Simulation summary

near-interface Ga dangling bond (3 × N back bonds) with OH added, Si3N4 on polar Al0.25Ga0.75N faces, in Al0.25Ga0.75N, 0.6 Å from the metal-polar Al0.25Ga0.75N(0001)/Si3N4 interface (no. 1)
functional: HISS
remark: one site in one model; a metastable level in HSE06; a lower structure may be missing; the passivant also bonds to other atoms; the carrier is trapped on other atoms nearby; its depth differs with its charge; the same calculation in HSE06 missed its lab check
+2/+1 trap level above the Al0.25Ga0.75N valence band edge: 1.45 eV
+2/0 trap level above the Al0.25Ga0.75N valence band edge: 1.15 eV

vacancy on the Ga site near the interface of SiO2 on both polar surfaces of Al0.25Ga0.75N, 5.8 Å deep in Al0.25Ga0.75N, measured from interface 1 (metal-polar (0001) face of Al0.25Ga0.75N against SiO2), 4 N neighbours
functional: HISS
remark: one site in one model; a metastable level in HSE06; the defect moves or rebonds away from this site; a broken-symmetry spin state; the same calculation in HSE06 missed its lab check
+2/+1 trap level above the Al0.25Ga0.75N valence band edge: 0.48 eV